Simulation summary

Within r²SCAN, the point defect V_Ga× in monoclinic Ga₂In₅Sn₄ [No. 12] (relative to the pure elements, supercell of 33 atoms) is found to have a formation energy of 0.04 eV. The point defect Ti_Hf× in tetragonal GeHfTi [No. 129] (relative to the pure elements, supercell of 24 atoms) was studied in LAK (remark: doubtful: it includes the strain energy of another functional's geometry), where its formation energy equals 0.33 eV. The point defect V_Y× in tetragonal In₆YZn [No. 123] (relative to the pure elements, supercell of 32 atoms) was studied in r²SCAN, where its formation energy equals 2.18 eV. Within r2SCAN+SOC, the point defect Bi_Pd× (site 1 of 4) in tetragonal BiHf₂Pd₉ [No. 123] (relative to the pure elements, supercell of 24 atoms) (remark: doubtful: it includes the strain energy of another functional's geometry) is found to have a formation energy of 2.61 eV. The point defect V_Ni× in cubic NiRuSc₂ [No. 225] (relative to the pure elements, supercell of 32 atoms) was studied in GGA-PBEsol, where its formation energy equals 1.50 eV. Within HSE, a neutral Au vacancy in AuAgIn4 [P4/mmm] (24-atom cell, from the pure elements) (remark: doubtful: it includes the strain energy of another functional's geometry) is found to have a formation energy of 1.22 eV. Within MACE-MPA-0 (machine-learned potential), the point defect V_O× (site 2 of 3) in monoclinic IrO₅SrZn [No. 15] (relative to the pure elements, supercell of 32 atoms) is found to have a formation energy of 2.37 eV. A neutral Al vacancy in AlB2As3 [P3m1] (54-atom cell, from the pure elements) was studied in GGA-PBEsol (remark: doubtful), where its formation energy equals 0.36 eV. The point defect Pd_Te× in a sheet of Pd₂PtSe₃Te₃ (relative to the pure elements, supercell of 36 atoms) was studied in GAM (remark: doubtful: it includes the strain energy of another functional's geometry), where its formation energy equals 0.58 eV. A neutral Rb vacancy (site 1 of 2) in Rb4Zn2PbSn [Amm2] (32-atom cell, from the pure elements) was studied in GGA-PBEsol, where its formation energy equals 1.01 eV. The point defect V_In× in tetragonal ordered InAs₀.₂₅Sb₀.₇₅ [No. 121] (relative to the pure elements, supercell of 32 atoms) was studied in SevenNet-l3i5 (machine-learned potential), where its formation energy equals 1.14 eV. A neutral As vacancy (4-fold site) in NaBe4As3 [P4/mmm] (64-atom cell, from the pure elements) was studied in PET-OMat-S (machine-learned potential), where its formation energy equals 2.58 eV. Within PET-OMAD-S (machine-learned potential), the point defect Bᵢ× in orthorhombic Al₂CuNi₂Ti [No. 38] (relative to the pure elements, supercell of 24 atoms) is found to have a formation energy of 1.33 eV. Within r2SCAN+D3(BJ), the point defect P_Ga× (site 3 of 4) in monoclinic Ga₂NP [No. 8] (relative to the pure elements, supercell of 32 atoms) (remark: doubtful: it includes the strain energy of another functional's geometry) is found to have a formation energy of 2.14 eV. A neutral Ti vacancy (site 3 of 3) in Mg2HfTi3O10 [Cm] (48-atom cell, from the pure elements) was studied in r²SCAN, where its formation energy equals 14.81 eV. The point defect Al_Fe× (next to 8 Fe) in D03 AlFe₃ (32-atom simulation cell, Al-rich chemical potentials) was studied in r²SCAN, where its formation energy equals -0.06 eV. The point defect Pt_Al× (next to 1 Cu and 3 Pt) in monoclinic Al₄CuPt [No. 12] (relative to the pure elements, supercell of 36 atoms) was studied in GGA-PBEsol (remark: doubtful), where its formation energy equals 0.80 eV. Within HSE, the point defect V_Ta× in trigonal GeTaTi [No. 157] (relative to the pure elements, supercell of 27 atoms) (remark: doubtful: it includes the strain energy of another functional's geometry) is found to have a formation energy of 2.21 eV. The point defect V_Ir× (6-fold site) in hexagonal Laves phase Ir₂Mg (36-atom simulation cell, Ir-rich chemical potentials) was studied in HSE (remark: doubtful: it includes the strain energy of another functional's geometry), where its formation energy equals 2.69 eV. The point defect Vac_Y× in tetragonal Al₄V₂Y [No. 139] (relative to the pure elements, supercell of 28 atoms) was studied in SevenNet-0 (machine-learned potential), where its formation energy equals 2.25 eV. Within N12, the point defect La_Ir× in tetragonal CoGe₂IrLa [No. 119] (relative to the pure elements, supercell of 25 atoms) (remark: doubtful: it includes the strain energy of another functional's geometry) is found to have a formation energy of 2.77 eV. The point defect S_Se× in rhombohedral ordered Sr₀.₅Ca₀.₅S₀.₅Se₀.₅ [No. 160] (relative to the pure elements, supercell of 28 atoms) was studied in GGA-PBEsol, where its formation energy equals -0.28 eV. The point defect V_Pt× (site 1 of 4) in tetragonal Ca₂GaP₃Pt₇ [No. 119] (relative to the pure elements, supercell of 26 atoms) was studied in HSE (remark: doubtful: it includes the strain energy of another functional's geometry), where its formation energy equals 1.51 eV. Within HSE, the point defect Pdᵢ× in tetragonal LuPd₂Si₂ [No. 139] (relative to the pure elements, supercell of 25 atoms) (remark: doubtful: it includes the strain energy of another functional's geometry) is found to have a formation energy of 1.27 eV.